Task: estimate the scalar-relativistic r2SCAN result for a neutral Sc atom interacting with a neutral In atom in vacuum (lowest state found, positive when the dipole vector (− to +) points toward In).
Answer: dipole at 0.3 Å internuclear separation 2.74 D, dipole at 0.35 Å internuclear separation 1.75 D, dipole at 0.4 Å internuclear separation -2.66 D, dipole at 0.45 Å internuclear separation -3.07 D, dipole at 0.5 Å internuclear separation -3.16 D and dipole at 0.6 Å internuclear separation -3.99 D